Computed values

Calculations on Si impurity in the Σ17 (410)/[001] symmetrical tilt grain boundary of fcc Cu (A = 0.79 nm² per solute) with r²SCAN (remark: not checked against measurements) yield an E_seg^FS (substitutional site in bulk Cu → most stable site on either fracture surface, negative = bound) of -0.46 eV. With r²SCAN, we obtain for a Si dangling bond (backed by three Si, a model of the Pb1 centre) near the interface of Si(001)/Si₄O₅N₂ interface (1.0 Å into the Si from interface 2, total charge +1, reaction: Si-H + H in a bond of the channel → bare Si + H2) (remark: one path at one site in one model; the H2 is bound to the site; the reactants have a lower arrangement; the same calculation in HSE06 missed its lab check) an E_IS − [E(DB⁰) + E(H₂, gas) + E(h⁺ at Si VBM)] of 0.17 eV. Calculations on an unsupported (110) film with a thickness of 0.23 nm, made of WSi₂ (I4/mmm) (1 monolayer) with r²SCAN (remark: magnetic here, unlike the bulk, perhaps spuriously) yield a largest atomic moment, m_max of 1.51 Bohr magnetons, a minimum atomic magnetic moment m_min (negative when opposite to the largest moment) of -0.05 Bohr magnetons and a sum of local magnetic moments per 3-atom cell of 1.41 Bohr magnetons. Calculations on the band of the O-H stretch of hydrogen-bonded OH bonded to two Hf (one mode per cell) at the reacting site after the step O-H* + SiMe2(NMe2)2 → O-SiMe2(NMe2)* + HNMe2 on hydroxylated m-HfO₂(-111) with 2.3 terminal and 2.3 bridging OH groups per nm² (1.3 nm² supercell) with r2SCAN+rVV10 (remark: such values missed their lab check in r2SCAN+rVV10; the product may have lower forms) yield a wave number (harmonic) of 3552 cm-1 and a ν̃_harm with H replaced by ²H of 2586 cm-1. With LAK on r2SCAN geometries, we obtain for a Zn atom (bonded to 4 O; 2.52 Å from the defect) at interstitial H (charge -1; as H on metal; nearest metals Ga at 1.6 Å, Zn at 2.5 Å, Zn at 2.8 Å, Ga at 3.1 Å and Ga at 3.2 Å) in amorphous InGaZnO4 (cooled at 270 K/ps) (remark: such values missed their lab check; a learned potential made the glass; usually not the lowest form at this charge) a ⁶⁷Zn quadrupole coupling constant (C_Q) of 27.4 MHz. Calculations on a C atom (bonded to 3 H and Al) of intact adsorbed AlMe2Cl on bare C54-TiSi2(001) (coverage 0.64 per nm²) with PBEsol ΔSCF on r2SCAN+rVV10 geometries (remark: its lab check passed, but had no case like this; the thin slab distorts; the surface is metastable, as it has a lower form; at best metastable, as a reacted form is lower) yield a C 1s core-level binding energy relative to E_F (calibrated against one experimental peak) of 283.83 eV. Calculations on O vacancy with added N near the amorphous Al₂O₃/amorphous InGaZn₄O₇ interface (z = 2.2 Å into amorphous InGaZn₄O₇, with z = 0 at interface 1) with TASK (remark: one site in one model; a metastable level in HSE06; the glass itself may hold the carrier; includes a wider rearrangement of the stack; the same calculation in HSE06 missed its lab check) yield a +2/+1 CTL referenced to the VBM of amorphous InGaZn₄O₇ of 0.22 eV. Calculations on the gas-phase reaction RuCp2 + H2O → RuCp(OH) + CpH with ωB97M-V//PBE0-D3(BJ) (remark: not checked against measurements) yield a reaction enthalpy at 298 K of 271.8 kJ/mol, a reaction Gibbs free energy at 298 K and 1 bar of 251 kJ/mol, a reaction Gibbs free energy at 500 K and 1 bar of 238 kJ/mol and a reaction Gibbs free energy at 700 K and 1 bar of 225 kJ/mol. Calculations on the RuO₄/Si₂H₆ thermal ALD process for Ru on Ru(10-15) (doses: 10 Pa for 2 s then 100 Pa for 10 s, with 5 s purges) with a mean-field microkinetic model on optB88-vdW//rev-vdW-DF2 (worse than guessing on published processes) (remark: this model missed its lab check; every site acts as a step edge in the model; saturation is unsure, as dense layers rebuild the surface; no growth of Ru, with solid SiO2 favoured; that may be false, as this functional puts deposition too far uphill) yield a net growth per cycle (GPC) of Ru at 100 °C of 0.00 atoms/nm², a net growth per cycle (GPC) of Ru at 200 °C of 0.00 atoms/nm² and a net growth per cycle (GPC) of Ru at 300 °C of 0.00 atoms/nm². With HSE, we obtain for the P adatom defect in free-standing monolayer WS₂ (2H phase) (remark: the same atoms are lower as another defect; such sites, shapes and spins missed their lab check) a spin magnetic moment per supercell, charge state +1 of 2 Bohr magnetons, a d_min(P–S) in charge state +1 of 2.09 angstrom, a z(P) − z(outer atomic plane), charge state q = +1 of 2.04 angstrom, a net Bader charge of P in the +1 charge state of 0.60 e, a spin magnetic moment per supercell, charge state 0 of 1 Bohr magnetons and a d_min(P–S) in charge state 0 of 2.03 angstrom. With ωB97M-V//PBE0-D3(BJ), we obtain for the gas-phase reaction Hf(nPr)(NMe2)3 → Hf(NMe2)3 + nPr (remark: not checked against measurements) a bond dissociation enthalpy, ΔH_298 of 321.9 kJ/mol, a reaction Gibbs free energy at 298 K and 1 bar of 264 kJ/mol, a reaction Gibbs free energy at 500 K and 1 bar of 223 kJ/mol and a reaction Gibbs free energy at 700 K and 1 bar of 183 kJ/mol. With r2SCAN+rVV10, we obtain for the reaction GeH3CH3(g) → GeH2CH3* + H* (dissociative adsorption) at two neighbouring rebonded atoms at a step's foot (bare Si and bare Si) on otherwise H-covered Si(001)-2×1 with rebonded SB steps (4.73 nm² cell) (remark: this method missed its lab check on barriers) an activation barrier relative to the adsorbed state of 0.09 eV, an apparent barrier referenced to separated reactants of -0.30 eV, a reverse barrier height E_b,rev of 2.38 eV and an overall energy barrier (largest rise from any state to a later one) of 0.09 eV. Calculations on the reaction MoO(OH)Cl2* → MoO2Cl2* + H* on Si-terminated hexagonal MoSi2(10-11) with r2SCAN+rVV10//rev-vdW-DF2 (remark: the same calculation in rev-vdW-DF2 missed its lab check) yield a reaction barrier measured from the adsorbed reactant of 0.66 eV. Calculations on the reactant complex of the gas-phase oxidative addition Ru(tmm)(CO)2 + CH4 → RuH(CH3)(tmm)(CO)2 (singlet; tmm: trimethylenemethane) with ωB97M-V//ωB97X-D3(BJ) (remark: not checked against measurements) yield an enthalpy at 298 K with respect to the infinitely separated reactants of -36.1 kJ/mol. With HSE06 ΔSCF on r2SCAN geometries, we obtain for an In atom (with a share of the trapped electrons; neighbours O at 2.05, 2.19 and 2.21 Å; nearest metal Zn at 2.64 Å; 4.04 Å from the defect) at interstitial H (charge -1; as a hydroxyl; nearest metals Zn at 2.4 Å, Zn at 2.6 Å, Zn at 2.7 Å, Zn at 2.7 Å and Zn at 2.9 Å) in indium zinc oxide (amorphous, 1 In per 1 Zn) (remark: not checked against measurements; a learned potential made the glass; it may ionize in a larger cell; metals trap two of the electrons, and in HSE06 such forms are almost never as stable as charge +1; includes a lasting rearrangement of the glass; without the cell's charged background, about 0.2 eV higher per unit of positive charge) an In 3d core-level shift (CLS) from the mean In binding energy in the pristine film of -0.49 eV. Calculations on a Cl atom (bonded to Cl; accepting an H bond from N) of intact adsorbed Cl2 on amorphous Si₃N₄ with NH₂ and NH surface densities of 4.3 and 4.3 nm⁻², respectively (adsorbed at an areal density of 0.86/nm²) with r2SCAN ΔSCF on r2SCAN+rVV10 geometries (remark: not checked against measurements; one small patch, and a learned potential made the glass; the surface is metastable, as it has a lower form) yield an initial-state component of the Cl 2p3/2 binding-energy shift with respect to Cl bonded to one other Cl in the free Cl₂ molecule of -3.31 eV. With ωB97X-D3(BJ), we obtain for gaseous [(MgF2)2]⁻ (doublet, rearranged, anion of: magnesium difluoride dimer) an E_ZPE of 0.264 eV, a harmonic wavenumber of the lowest-frequency vibration of 137 cm-1 and a maximum harmonic vibrational wavenumber of 700 cm-1. Calculations on an O vacancy with added N near the interface of amorphous HfO2 on amorphous In2O3 (5.4 Å into the amorphous HfO2 from interface 1) with HISS (remark: one site in one model; the defect moves or rebonds away from this site; includes a wider rearrangement of the stack; an unsure charge correction; the same calculation in HSE06 missed its lab check) yield a +4/+1 CTL referenced to the VBM of amorphous In₂O₃ of 2.18 eV. With r2SCAN on r2SCAN+rVV10 geometries, we obtain for a surface Ru atom (bonded to 6 Al and 4 Ru, and to F of the adsorbate; level with the adsorbate-free surface's top heavy atom; one of 3 alike) beside reacted SF4 (split into FS (on Ru), F (on Al) and 2 × F (on Al and Ru)) on clean (110)-oriented RuAl surface (adsorbed at an areal density of 1.00/nm²) (remark: other products may be lower) a net Bader charge of the ruthenium atom in the ground state of -1.51 e, a Ru Bader charge (core-hole state, incl. hole charge) of -1.39 e and a range of initial-state Ru 3d5/2 core-level shifts among like atoms (max − min) of 0.05 eV. With HSE, we obtain for a Fe interstitial defect in 4H-SiC (P6₃mc) (4H polytype, charge +1, spin 3/2, about C3v symmetry, nucleus: C with 4 Si at 1.88 to 1.89 Å, 4.99 Å from the atom with the most spin, mean of 3 alike) an isotropic ¹³C hyperfine coupling constant of 1.09 MHz, a b(¹³C) (where A∥ = a + 2b) of 0.24 MHz, an integrated spin magnetization in the atom's Voronoi volume of 0.003 electrons and a local p-channel spin population (PAW-sphere projection) of 0.001 electrons. With PBE0-D3(BJ)/SMD//B3LYP-D4, we obtain for GeF₃–SnH₃ + H2O (aqueous Ge–Sn cleavage, GeSn cluster model) (associative reaction in pure water with 3 more waters included explicitly) (remark: this method missed its lab check; the change with temperature is unreliable) a log10(k_Eyring/s⁻¹) per bond at 80 °C in pure water of -12.8 and a log10(k_Eyring/s⁻¹) per bond at 160 °C in pure water of -9.9. With harmonic transition-state theory on optB88-vdW//rev-vdW-DF2, we obtain for the reaction C2H2* → 2 CH* on Rh(111) precovered with 15.9 Si per nm² (1.01 nm² cell) (remark: the same calculation in rev-vdW-DF2 missed its lab check on clean surfaces' barriers) a log10(k_f/s⁻¹) at 200 °C of 2.4, a log10(k_f/s⁻¹) at 300 °C of 4.3, a log10(k_f/s⁻¹) at 400 °C of 5.6, a lg(k_rev/s⁻¹) at 300 °C, site-normalised, unit coverages of 0.9 and a log10 of the reactive sticking coefficient at 300 °C of 0.0. Calculations on the (213) Al₃Ti surface (I4/mmm) (outer planes as cut: Ti/Al/Al/Al at depths of 0.0/0.4/0.7/1.1 Å, axes: 3.8 × 3.8 × 8.6 Å) with RPBE//rev-vdW-DF2 (remark: not checked against measurements) yield an E_surf (at mid-range chemical potentials) of 1.91 J m⁻². With ωB97M-V//ωB97X-D3(BJ), we obtain for the gas-phase dissociative ionization e⁻ + InMe(OEt) → InMe⁺ + OEt + 2 e⁻ (remark: not checked against measurements; a structure keeps a stray imaginary mode) a thermochemical reaction threshold ΔE(0 K) of 9.18 eV.